r2SCAN+rVV10 gives the reaction N-H* + ZrCl4 → N-ZrCl3* + HCl (first ligand exchange) on AlN(10-10) slab whose top Al atoms each carry one NH$_{2}$ and whose top N atoms each carry one H (periodic cell with a 0.93 nm² cross section) (remark: this method missed its lab check on barriers; other bonds change too) a reaction barrier measured from an intermediate of 0.54 eV, an energy of the activated complex with the isolated reactants taken as zero of -1.58 eV, an E$_{a}$,rev (from adsorbed products) of 0.63 eV and an overall ΔE‡ including the desorption step (greatest rise from any state to any that follows it) of 1.70 eV.
r2SCAN meta-GGA gives a Ga atom (neighbours O at 1.79, 1.83, 1.86 and 2.03 Å; nearest metal Ga at 3.07 Å; 2.4 Å from the defect) at interstitial H (charge +1; as a hydroxyl; nearest metals Ga at 2.4 Å, Ga at 2.4 Å, Ga at 2.6 Å, Ga at 2.7 Å and Ga at 3.4 Å) in am-Ga$_{2}$O$_{3}$ (remark: such values missed their lab check; a learned potential made the glass) a quadrupole interaction constant C_Q of the ⁷¹Ga nucleus of 32.3 MHz and an asymmetry parameter of the nuclear quadrupole interaction of 0.12.
r2SCAN+rVV10 on r2SCAN geometries gives one impact of a neutral 15 eV Ar atom on bare (0001) surface of β-Si$_{3}$N$_{4}$ in a reconstructed form (normal incidence, impact line 1.78 Å from a N atom 0.8 Å below the top and 0.46 Å from a Si atom 1.9 Å below the top, slab at 0 K, at peak force on the projectile) (remark: not checked against measurements; one trajectory, not a mean) a potential energy with respect to the substrate at rest and the projectile at infinite separation of 9.12 eV.
HSE06 hybrid DFT gives a Si-for-B substitution in h-boron nitride (P6$_{3}$/mmc) (at the measured lattice, charge 0, spin 1/2, about C3v symmetry, nucleus: B with 3 N at 1.45 Å, 3.28 Å from the atom with the most spin, mean of 3 alike) an e²qQ/h for ¹¹B of 3.73 MHz, a nuclear quadrupole coupling asymmetry η of 0.00, a N↑ − N↓ in the atom's Voronoi cell of 0.013 electrons and a N$_{p}$↑ − N$_{p}$↓ in the atom's PAW sphere of -0.001 electrons.
PBE0-D3(BJ)/SMD//B3LYP-D4 predicts that the aqueous oxidation of the Si-Si bond of SiF3-SiF3 (a cluster model of silicon) by peracetic acid (extra explicit H2O: 3, etchant: 1 mol/L, reaction type: multistep oxidation) (remark: this method missed its lab check) has a free energy of the pre-reaction complex with respect to the isolated reactants at 25 °C of 9.6 kJ/mol, a first transition-state free energy referenced to the reactants at infinite separation (silicon–oxygen bond formation, 25 °C) of 10.5 kJ/mol, a free energy at 25 °C of the 1st intermediate, before bond scission, taking the separated reactants as zero of -11.8 kJ/mol, a ΔG of TS2 vs. separated reactants (Si–O formation, 25 °C) of 11.0 kJ/mol, a Gibbs energy of intermediate II relative to the separated reactants, prior to bond cleavage, 25 °C of 0.1 kJ/mol and a Gibbs energy of the third intermediate relative to the separated reactants (with the bond whole, 25 °C) of 4.6 kJ/mol.
r2SCAN+rVV10 gives a B atom (bonded to 3 C, and to 3 Ru of the surface) of intact adsorbed BMe3 on clean Ru(0001) (areal coverage of 0.99 per square nanometer) a d(B–C) of 1.62 angstrom, a B–Ru(surf) bond length of 2.53 angstrom and a z − z(top heavy atom of the adsorbate-free surface) of 2.0 angstrom.
r2SCAN meta-GGA predicts that an O atom (bonded to 1 In and 2 Ga; 2.57 Å from the defect) at an O vacancy holding one H (charge -1; as H on metal; the missing O was bonded to 2 In and 2 Ga; nearest metals Ga at 1.9 Å, In at 2.1 Å, In at 2.2 Å, Ga at 2.3 Å and Ga at 3.6 Å) in amorphous InGaO_x (In/Ga = 1/1) (remark: not checked against measurements; a learned potential made the glass; metals trap two of the electrons, and in HSE06 such forms are almost never as stable as charge +1; without the cell's charged background, about 0.2 eV higher per unit of positive charge; with the core hole its sign may differ) has an initial-state O 1s core-level shift (CLS) from the mean O binding energy in the defect-free film of -0.24 eV and an initial-state oxygen 1s core-electron binding energy minus that of the same atom without the defect of -0.35 eV.
HSE06 hybrid DFT gives a pair made of N at a substitutional site and Pt at a substitutional site in diamond cubic elemental silicon (total magnetic moment 0 μB for q = +1 and 1 μB for q = 0) (remark: one charge is never the lowest (negative U)) a charge-state transition level (1+/0) referenced to the VBM of 0.54 eV and a charge-state transition level (1+/0) under the CBM of 0.60 eV.
HSE06 on r2SCAN geometries gives an In atom (bonded to 5 O; 2.61 Å from the defect) at interstitial H (charge -1; as a hydroxyl; nearest metals In at 2.6 Å, In at 2.6 Å, In at 2.7 Å, In at 2.8 Å and In at 3.1 Å) in a-InGaZnO (In:Ga:Zn = 10:1:1) (remark: such values missed their lab check, which had only other elements; a learned potential made the glass; it may ionize in a larger cell; metals trap two of the electrons, and in HSE06 such forms are almost never as stable as charge +1) a ¹¹⁵In NQCC (C_Q) of -206 MHz.
HSE06 on r2SCAN geometries predicts that an In atom (bonded to 5 O at 2.08 to 2.21 Å) in a-InGaZnO (In:Ga:Zn = 3:1:1) (undefected host, quenched structure no. 8) (remark: such values missed their lab check, which had only other elements; a learned potential made the glass) has a ¹¹⁵In NQCC (C_Q) of 297 MHz.
r2SCAN meta-GGA predicts that Zn on the Ti site at the (113) twin boundary in C54 TiSi$_{2}$ (substituting on the most open Ti site, one solute atom per 0.72 nm², with a the shortest axis and c the longest) (remark: not checked against measurements) has a solute segregation energy, referenced to a substitutional site in bulk TiSi$_{2}$ (negative values favour segregation) of -1.03 eV.
GGA-PBEsol predicts that the band of the C-C stretch of CH2 bonded to C and Si (mixed with the C-C stretch of CH3 bonded to C; one mode per cell) at the reacting site after the step O-H* + Si(nPr)(OMe)3 → O-Si(nPr)(OMe)2* + MeOH on α-cristobalite SiO2(101) with 4.9 single silanols per nm² (1.6 nm² cell) (remark: not checked against measurements; the product may have lower forms) has an out-of-plane IR intensity per cell of 0.1 km/mol.
HSE06 hybrid DFT gives a pair made of an O-for-As substitution and an As vacancy in zinc-blende gallium monoarsenide (spin magnetic moments of 1 and 0 μB in charge states -1 and -2, respectively, metastable in charge state -1) (remark: one charge is never the lowest (negative U); the same atoms are lower as another defect) a charge-state transition level (1−/2−) referenced to the VBM of 1.06 eV and a charge-state transition level (1−/2−) under the CBM of 0.29 eV.
ωB97M-V//ωB97X-D3(BJ) gives the gas-phase dissociation Co(SiH3)(CO)⁺ (rearranged) → Co(CO) + SiH3⁺ (remark: not checked against measurements; spin-contaminated) a D(0 K) of 3.26 eV.
HSE06 on r2SCAN geometries predicts that an O atom (bonded to 1 Ga and 3 Zn; to 1 Ga and 2 Zn without the defect; 2.74 Å from the defect) at an O vacancy holding two H (charge 0; as two H on metals; the missing O was bonded to 1 Ga and 3 Zn; nearest metals Ga at 1.6 Å, Zn at 2.1 Å, Zn at 2.2 Å, Zn at 3.0 Å and Zn at 3.5 Å) in amorphous GaZnO_x (Ga/Zn = 1/5) (remark: such values missed their lab check; a learned potential made the glass; includes a lasting rearrangement of the glass) has a C_Q(¹⁷O) of -1.16 MHz.
r2SCAN+rVV10 on r2SCAN geometries gives an interstitial Ti atom in amorphous hydrogenated silicon nitride, a-SiN:H, containing 20 at.% H (charge state +2, E$_{F}$ at midgap, averaged over the lowest-energy site of each cell) (remark: not checked against measurements; the glass is a bond-switching model) a solution energy relative to bulk Ti of 0.58 eV and a solution energy relative to a free Ti atom of -4.30 eV.
GGA-PBEsol gives the band of the antisymmetric Ru-O stretch of O bonded to Ir and Ru (one mode per cell) at the reacting site after the step RuO4 → RuO3* + O* on clean Ir(111) (lateral cell size 1.0 nm²) (remark: such values missed their lab check in r2SCAN+rVV10; the product may have lower forms) a harmonic frequency of 669 cm^-1.
RPBE//rev-vdW-DF2 gives the splitting of surface-bound SiH$_{3}$CH$_{3}$ into adsorbed SiH$_{2}$CH$_{3}$ and one hydrogen adatom on the silicon-terminated (110) face of Mo$_{3}$Si precovered with 7.4 bromine atoms per square nanometer (simulation cell of 1.35 nm² in the surface plane) (remark: the layer rearranges into a higher form than its reference, and a lower one may exist; it binds differently on the clean surface) a difference in gas-referenced transition-state energy between the covered and clean surfaces (covered − clean) of 2.37 eV.
r2SCAN-D4/SMD//B3LYP-D4 with no outer waters predicts that the aqueous conversion of [Sn(C3H2O4)2]²⁻ (seesaw, singlet, ligand bound by 4 carboxyl O) to [Sn(C3H2O4)2(H2O)]²⁻ (seesaw, singlet, ligand bound by 3 carboxyl O) (balanced by liquid water; ligand, in any protonation state: malonate) (remark: not checked against measurements) has a Gibbs energy change under standard-state conditions at 25 °C of 22.6 kJ/mol.
r2SCAN meta-GGA gives an In atom (bonded to 6 O; 3.63 Å from the defect) at an O vacancy holding two H (charge 0; as two H on metals; the missing O was bonded to 1 In and 2 Zn; nearest metals Zn at 2.0 Å, In at 2.0 Å, Zn at 2.3 Å, In at 3.2 Å and Ga at 3.5 Å) in amorphous In-Ga-Zn oxide (In:Ga:Zn = 3:1:2) (remark: such values missed their lab check, which had only other elements; a learned potential made the glass) a ¹¹⁵In NQCC (C_Q) of -187 MHz and an asymmetry parameter of the nuclear quadrupole interaction of 0.60.
LAK on r2SCAN geometries gives an O atom (bonded to 3 In; 2.68 Å from the defect) at interstitial H (charge -1; as H on metal; nearest metals In at 1.8 Å, In at 2.1 Å, In at 2.3 Å, In at 2.8 Å and In at 3.5 Å) in amorphous InGaO_x (In/Ga = 3/1) (remark: such values missed their lab check; a learned potential made the glass; usually not the lowest form at this charge; the sign means little, as η is near 1) a C_Q(¹⁷O) of -1.81 MHz.
DD-PBE0 on HSE06 geometries predicts that N on O's site next to a vacancy of O in cubic Y2O3 (Ia-3) (charge 0, spin 1/2, about C1 symmetry, nucleus: O with 4 Y at 2.23 to 2.30 Å, 2.23 Å from the atom with the most spin) has a ¹⁷O Fermi contact term of -7.74 MHz, an electron–nuclear dipolar coupling constant T for ¹⁷O (A∥ = A$_{iso}$ + 2T) of -1.56 MHz, a quadrupolar coupling constant χ of oxygen-17 of -0.80 MHz and a N↑ − N↓ in the atom's Voronoi cell of 0.010 electrons.
ωB97M-V/C-PCM//B3LYP-D4 predicts that the aqueous cleavage of the Si-N bond of SiF3-NHSiH3 (a cluster model of silicon nitride) by H3PO4 (1 further explicit water, etchant at 1 mol/L, an alternative to the lowest path found, associative path) (remark: this method missed its lab check; ωB97M-V's Si-N barriers are far below those from measured etch rates) has a Gibbs energy of activation at 25 °C taken as the largest increase from the reactants or any preceding minimum of 51.1 kJ/mol.
ωB97M-V//ωB97X-D3(BJ) predicts that the gas-phase dissociative electron attachment e⁻ + LaCl2(NHtBu) → LaCl(NHtBu) + Cl⁻ (remark: not checked against measurements) has a thermodynamic threshold (T = 0 K) of 1.85 eV.